CH3C(C)CH3(ads) on Ru(0001) / r²SCAN+rVV10//rev-vdW-DF2 (remark: the same calculation in rev-vdW-DF2 missed its lab check) / formation energy relative to CH4(g) and H2(g): 2.41 eV
SiCH3(ads) on Mo(110) / r²SCAN+rVV10//rev-vdW-DF2 (remark: the same calculation in rev-vdW-DF2 missed its lab check) / formation energy taking CH4(g), SiH4(g) and H2(g) as reference states: -1.45 eV
SiH3SiH2(ads) on Rh(211) / r²SCAN+rVV10//rev-vdW-DF2 (remark: the same calculation in rev-vdW-DF2 missed its lab check; some starts fell apart, so it may be short-lived; the slab's lower magnetic state isn't used) / formation energy relative to SiH4(g) and H2(g): -2.99 eV
N on O's site in amorphous InGaZnO4 of low density (5.53 g/cm³), at an O site originally bonded to Ga at 1.88 Å, Zn at 1.99 Å, Ga at 2.02 Å, In at 2.31 Å, Fermi level at the conduction band minimum, against ½N2 and ½O2 / DFT (r2SCAN) (remark: a learned potential made the glass; not checked against measurements, and a related check on crystals missed; one site in one model) / formation energy at charge +1: 5.11 eV / formation energy at charge -1: 3.74 eV
NH2 adsorbed on Al-terminated RuAl(100) / r²SCAN+rVV10//rev-vdW-DF2 (remark: the same calculation in rev-vdW-DF2 missed its lab check) / formation energy relative to NH3(g) and H2(g): -1.05 eV
Ta(HI)NI3(ads) on nitrogen-terminated ε-TaN(10-11) / optB88-vdW//rev-vdW-DF2 (remark: the same calculation in rev-vdW-DF2 missed its lab check; some starts fell apart, so it may be short-lived) / formation energy w.r.t. Ta(s) + HI(g) + NH3(g) + H2(g): -7.24 eV
NCCN(ads) on Ir(211) / optB88-vdW//rev-vdW-DF2 (remark: the same calculation in rev-vdW-DF2 missed its lab check) / formation energy taking NH3(g), CH4(g) and H2(g) as reference states: 4.55 eV
adsorbed SiH2N(CH3)2 on Ni–Si-terminated NiSi(010) (lattice constants ordered b < a < c) / RPBE//rev-vdW-DF2 (remark: the same calculation in rev-vdW-DF2 missed its lab check) / formation energy ΔEf with respect to gaseous CH4, NH3, SiH4 and H2: 1.34 eV
interstitial H near the interface of amorphous SiO2 on amorphous InGaZnO4 (model 2), 0.4 Å into the amorphous SiO2 from interface 2, bonded to 1 O at charge +1, bonded to 1 Zn at charge -1, Fermi level at the VBM of amorphous InGaZnO4, against H2 molecules / hybrid DFT (HSE06) (remark: one site in one model; its depth differs with its charge; not checked against measurements) / formation energy of the defect with charge q = +1: -3.40 eV / formation energy of the defect with charge q = -1: 3.44 eV